Task: estimate the DFT-HSE06 result for the iron–magnesium complex (Fe$_\text{Ga}$–Mg$_\text{Ga}$) in monoclinic gallium oxide (charge 0, spin 2, on the Ga site with 6 O at a mean 2.00 Å and the Ga site with 6 O at a mean 2.00 Å, about C1 symmetry, nucleus: Fe with 6 O at 1.79 to 2.10 Å, part of the defect and with the most spin) (remark: transition-metal guests' couplings missed their lab check; the orbital term is left out, and may be large).
Answer: ⁵⁷Fe hyperfine coupling constant A$_1$ (principal values A$_1$, A$_2$, A$_3$ in order of increasing magnitude) -10.6 MHz, principal value of A(⁵⁷Fe) with the middle absolute value -18.2 MHz, largest-magnitude principal component of A(⁵⁷Fe) -22.4 MHz and core-polarization contribution to the ⁵⁷Fe isotropic hyperfine coupling constant -31.3 MHz